hybrid DFT (HSE06) predicts that a pair made of substitutional Zr on the Al site and substitutional Ti on the Al site (Zr_Al–Ti_Al) in AlN (aluminum nitride) (charge -1, spin 1/2, about Cs symmetry, nucleus: Al with 4 N at 1.84 to 1.90 Å, 3.27 Å from the atom with the most spin, mean of 2 alike) (remark: the ground state is unsure; the isotropic part lacks core polarization) has a ²⁷Al principal hyperfine constant Aii (smallest in magnitude) of 14.9 MHz, a principal ²⁷Al hyperfine coupling of second-largest magnitude of 15.4 MHz and an aluminum-27 A-tensor principal value with the largest magnitude of 18.2 MHz.